Calculated properties

Task: estimate the r2SCAN meta-GGA result for Au4CaMg [#12].
Answer: distance between the nearest magnesium and gold atoms 2.83 Å and distance between the nearest calcium and gold atoms 3.05 Å

Task: estimate the r²SCAN+U+rVV10 result for Br8CrTl5 [#65].
Answer: distance between the nearest chromium and bromine atoms 2.54 Å and distance between the nearest thallium and bromine atoms 3.22 Å

Q: What does r2SCAN meta-GGA give for Au4BiGa3Sr2 [#115]?
A: The distance between the nearest gold and gallium atoms is 2.51 Å, the distance between the nearest gold and bismuth atoms is 2.88 Å and the distance between the nearest strontium and gold atoms is 3.43 Å.

Task: estimate the r2SCAN meta-GGA result for Rb2LiLuF6 [Fm-3m].
Answer: distance between the nearest lithium and fluorine atoms 2.10 Å, distance between the nearest lutetium and fluorine atoms 2.13 Å and distance between the nearest rubidium and fluorine atoms 2.99 Å

Task: estimate the r²SCAN+rVV10 result for SY2 [#129].
Answer: distance between the nearest yttrium and sulfur atoms 2.72 Å

Q: What does r²SCAN+U give for LaMnO4Sr [#107]?
A: The distance between the nearest manganese and oxygen atoms is 1.93 Å, the distance between the nearest lanthanum and oxygen atoms is 2.33 Å and the distance between the nearest strontium and oxygen atoms is 2.44 Å.

Q: What does r2SCAN meta-GGA give for Fe3Pd5 [#123]?
A: The distance between the nearest iron and palladium atoms is 2.64 Å.

Q: What does r2SCAN meta-GGA give for B2NiTa2 [#71]?
A: The dNN(B–B) is 1.85 Å, the distance between the nearest nickel and boron atoms is 2.15 Å and the distance between the nearest tantalum and boron atoms is 2.39 Å.